DFT results

We ran SevenNet-0 (machine-learned potential) on Mg5RhIn2 in Amm2 and found that its formation energy from the elements is -0.17 eV/atom.